First-principles data

gas-phase reaction Pb(NEtMe)2 → PbH(NEtMe) + MeN=CHMe; PBE0-D3(BJ); magnitude of the imaginary vibrational frequency at the first-order saddle point: 725 cm⁻¹; C-H distance of the breaking bond at the TS: 1.723 Å; Pb-N distance of the breaking bond at the TS: 2.457 Å; forming Pb-H bond length in the transition state: 1.986 Å
theta-Al2O3 [C2/m], Mg on Al's site next to interstitial H, in its lowest form at each charge; DD-r2SCAN (remark: the pair may not be bound; not checked against measurements); ΔV_rel (q = -2, EF = EV): 11.0 Å³; relaxation volume of the defect with charge -2, electron chemical potential at the CBM: -3.5 Å³; strain derivative of the defect formation energy, dE_f/dε, for biaxial tension in the (001) plane, q = -2, EF at the VBM: -203 meV/%; slope of defect formation energy vs. tensile strain, uniaxial stress along [100], charge -2, Fermi level at the valence band edge: -75 meV/%
bare amorphous InGaZnO4 substrate, I atom (bonded to Si, and to In of the surface) of intact adsorbed SiH2I2, areal coverage of 0.86 per square nanometer; PBEsol ΔSCF on r2SCAN+rVV10 geometries (remark: not checked against measurements; one small patch, and a learned potential made the glass; at best metastable, as a reacted form is lower); ΔBE(I 3d5/2) vs. I bonded to Si in SiH2I2(g): -0.45 eV
Ta-doped 2H-WS2 monolayer (free-standing) with Ta replacing W and a neighbouring adsorbed H atom; r2SCAN+rVV10 (remark: the same atoms are lower as another defect; not checked against measurements); formation energy when neutral (from bcc Ta, H2 gas and bcc W): -0.27 eV
amorphous multicomponent oxide with In, Ga and Zn cations in a mole ratio of 1:3:2, O atom (bonded to 2 Ga and 1 Zn; 3.23 Å from the defect) at interstitial H (charge -1; as a hydroxyl; nearest metals Zn at 2.4 Å, Zn at 2.5 Å, Ga at 2.5 Å, Zn at 2.8 Å and In at 3.1 Å); r2SCAN (remark: such values missed their lab check; a learned potential made the glass; metals trap two of the electrons, and in HSE06 such forms are almost never as stable as charge +1; includes a lasting rearrangement of the glass); C_Q (e²qQ/h) of ¹⁷O: -4.18 MHz; asymmetry parameter η of the electric field gradient tensor: 0.67
Mn substituting for Al at the Σ3 (112)[1-10] symmetric tilt grain boundary in CsCl-type NiAl, 4.98 solute atoms per nm²; LDA + Landauer transport (remark: the same calculation in r2SCAN missed its lab check on pure metals' clean boundaries; what a magnetic solute adds depends strongly on the functional; may not be converged); specific resistance for spin-up electrons: 0.802 fΩ m²; spin-down areal resistance: 1.53 fΩ m²
bare Pt(111) surface, one impact of a neutral 4 eV Xe atom, angle to normal: 45°, impact parameters: 1.09 Å and 1.00 Å (two top-layer Pt atoms), slab temperature: 0 K; r2SCAN molecular dynamics (remark: one trajectory, not a mean); E_kin of the remaining atoms at the final time step (449 fs): 0.57 eV; ΔPE at the last time step (449 fs): 0.75 eV; dissipated energy E_diss from damping that mimics the surrounding solid (end of run, 449 fs): 0.40 eV
alpha-quartz SiO2 [P3221, No. 154], phosphorus at the silicon position complexed with a silicon-site vacancy, charge 0, spin 1/2, about C1 symmetry, nucleus: Si with 4 O at 1.60 to 1.62 Å, 3.59 Å from the atom with the most spin; PBEsol on HSE06 geometries (remark: the isotropic part lacks core polarization); isotropic HFCC of ²⁹Si: -0.18 MHz; ²⁹Si anisotropic HFCC A_aniso (A∥ = A_iso + 2A_aniso): -0.29 MHz
separation of Rh(O2CH)⁺ into Rh⁺ and O2CH fragments in vacuum; ωB97M-V//ωB97X-D3(BJ) (remark: not checked against measurements; an atom's spin-orbit lowering may be too small); dissociation energy at 0 K: 2.69 eV
amorphous HfO2 with 6.7 OH/nm², reaction HfCl4 → HfCl3* + Cl* at a full inhibitor layer of 3-hexyne (bound by hexyne + H* → C6H11*; 2.5 per nm²), simulation cell cross-section 1.19 nm²; optB88-vdW//r2SCAN+rVV10 (remark: not checked against measurements; a lower path may exist; includes a rearrangement of the surface; one patch of a glass that a learned potential made; the top may be a constrained point on the way into the layer); apparent barrier (transition state vs. separated reactants): 0.00 eV; increase in TS energy caused by the inhibitor, relative to the uninhibited surface, each at its best site: 2.00 eV
Si, carbon-vacancy complex, total magnetic moment 0 μB for q = 0 and 1 μB for q = -1; r2SCAN (remark: the spin is unsure; may be a broken-symmetry spin state); configuration coordinate displacement ΔQ for the 0/-1 transition: 0.80 amu^½ Å; max. atomic displacement, 0/-1: 0.07 Å
anation of [CdF(H2O)5]⁺ by F⁻ to yield [CdF2(H2O)4] and H2O in aqueous medium; ωB97M-V/SMD//B3LYP-D4 with 12 explicit outer waters (remark: this method missed its lab check; the method's mean absolute error on like measurements is 1.8 log units); log K for binding at 25 °C: -2.1; standard Gibbs free energy change for the reaction at 25 °C: 11.7 kJ mol⁻¹
wurtzite Al0.75Sc0.25N with Si on 6.25% of the cation sites and compensating vacancies on 2.08% of the cation sites, (0001) film at 0% biaxial strain, one quasi-random Al32Sc12Si3N48 cell; LDA (remark: not checked against measurements); cell length a: 3.194 Å; unit-cell parameter c: 4.938 Å
Cl on O's site in amorphous In-Ga-Zn oxide (In:Ga:Zn = 2:3:1), at an O site originally bonded to Ga at 1.86 Å, Zn at 2.05 Å, In at 2.10 Å, In at 2.30 Å; DD-PBE0 (remark: a learned potential made the glass; not checked against measurements; one site in one model; the ion has left its site, so it's more like an interstitial near a neutral vacancy); (+1/−1) level's depth below the conduction band minimum: -0.01 eV
bare Ir(111), C atom (in C8H13Pt; bonded to H, 2 C and Pt; one of 2 alike) of the adsorbed product of the step Pt(MeCp)Me3 → Pt(MeCp)Me2* + Me*, coverage 0.98 per nm²; r2SCAN ΔSCF on r2SCAN+rVV10 geometries (remark: not checked against measurements; the product may have lower forms); core-level C 1s binding-energy shift (relative to C bonded to H, 2 C and Pt in gaseous Pt(MeCp)Me3, 1.43, 1.43 and 2.33 Å from its heavy neighbours, after adding the adsorbate-free surface's work function): -0.33 eV; initial-state part of the C 1s shift (relative to C bonded to H, 2 C and Pt in gaseous Pt(MeCp)Me3, 1.43, 1.43 and 2.33 Å from its heavy neighbours, after adding the adsorbate-free surface's work function): 1.79 eV; final-state (screening) part of the C 1s shift (relative to C bonded to H, 2 C and Pt in gaseous Pt(MeCp)Me3, 1.43, 1.43 and 2.33 Å from its heavy neighbours, after adding the adsorbate-free surface's work function): -2.12 eV
first transition state in the aqueous oxidation of the Ge-Si bond of Ge(GeH3)(SiH3)(OH)-SiH3 (a cluster model of SiGe) by HO2⁻, 3 further explicit waters, etchant at 1 mol/L, multistep oxidation; at this point: Si-O forms; ωB97M-V/SMD//B3LYP-D4; WBI(Ge–Si_leaving): 0.96; IAO net charge q(Ge) of the central atom: 0.36 e; partial charge on the leaving silicon from intrinsic atomic orbital analysis: 0.43 e